According to PBEsol on r2SCAN+rVV10 geometries, an isolated slab with 8 metal-atom layers built from bulk ferroelectric Pca21 ZrO2 in the (001) orientation (polar axis c, 1×2 cell, with 1 × (O²⁻ added on the positive face and O²⁻ taken off on the negative face) per 53 Å² cell) (remark: not checked against measurements; rough, as the bare film leaves this phase) has a per-pair energy of adding charges to the surfaces of the bare film (negative means energetically favourable) of 1.995 eV.